DFT results

| formula | functional | remark | migration barrier of the pair of substitutional Ge and a vacancy on Rh sites [eV] |
|---|---|---|---|
| Ge diffusion in bulk Rh | PBEsol | the same calculation in r2SCAN missed its lab check | 1.63 |